Calculated properties

| formula | case | functional | remark | log10 of the forward rate constant in s⁻¹ at 200 °C | log10 of the forward rate constant in s⁻¹ at 300 °C | log10 of the forward rate constant in s⁻¹ at 400 °C |
|---|---|---|---|---|---|---|
| surface reaction H2(a) → 2 H(a) on ruthenium (10-15) precovered with 2.4 ethylbenzene (PhEt) molecules per square nanometre | 1.69 nm² cell, PhEt: ethylbenzene | harmonic transition-state theory on RPBE//rev-vdW-DF2 | an adsorbed state may be short-lived; it may split as it lands; getting through the layer probably has a higher barrier; no saddle, as the path falls straight to the products | 13.0 | 12.9 | 12.6 |